Within DFT (PBE), the (11-20) surface of L11 CuNi [R-3m] (5.0 Å film) (remark: doubtful: it includes the strain energy of another functional's geometry) is found to have an E$_{surf}$ of 2.0 J/m². Within WC, intermetallic RuNiPtAl$_{3}$ [C2/m] (remark: doubtful: it includes the strain energy of another functional's geometry) is found to have an enthalpy of mixing ΔH$_{mix}$ from the Cmmm end members RuNi$_{2}$Al$_{3}$ and RuPt$_{2}$Al$_{3}$ of 10.42 meV atom⁻¹. The (11$\bar{2}$0) surface plane of N$_{2}$SiZn [R3m] (thickness t = 6.2 Å) was studied in DFT-LDA, where its electron affinity χ equals 4.3 eV. Within DFT (PBEsol), the (100) surface plane of rutile O$_{2}$V (thickness t = 9.1 Å) is found to have an electronic DOS in a window of about ±0.2 eV centered on the Fermi energy of 0.415 states/eV per atom, a near-E$_{F}$ spin polarization of 87.23 % and a highest spin moment of any atom of 1.338 μB. A nitrogen-for-oxygen substitution (N$_{O}$) (site 2 of 3) in GeO$_{8}$Zr$_{3}$ [Cmmm] (site fraction 1/16) was studied in r2SCAN meta-GGA, where its M$_{tot}$ per cell equals 1 μB and its highest spin moment of any atom equals 0.625 μB. Within PBE+rVV10L, CHf$_{2}$N$_{2}$Zr [I4/mmm] (remark: doubtful: it includes the strain energy of another functional's geometry) is found to have a formation energy per atom of -1.6 eV/atom. NiBi2 [C2/m] was studied in DFT (PBEsol), where its electronic DOS in a window of about ±0.2 eV centered on the Fermi energy equals 0.481 states/eV per atom. Within MACE-MPA-0 (machine-learned potential), CoNi$_{2}$Si$_{6}$ (cobalt nickel silicide) [I4/mmm] is found to have a formation energy per atom of -0.4 eV/atom. Within HSE06 hybrid DFT, the (11$\bar{2}$0) surface plane of ordered Mg$_{0.5}$Cd$_{0.25}$Zn$_{0.25}$O [R3m] (thickness t = 7.8 Å) is found to have a calculated electronic band gap of 2.6 eV. Within DFT-LDA, a neutral S vacancy (site 2 of 4) in WMoS2Se2 [Pm] (24-atom cell, from the pure elements) (remark: doubtful: it includes the strain energy of another functional's geometry) is found to have a formation energy E$_{f}$ of 3.9 eV. Within EAM (force field), AgAl5 [P2/m] (remark: without LO-TO splitting) is found to have a highest-frequency Γ mode without LO–TO splitting of 284 1/cm. rocksalt HRb [Fm$\bar{3}$m] was studied in DFT (PBEsol), where its maximum phonon frequency at Γ (simulation cell) equals 579.7 1/cm.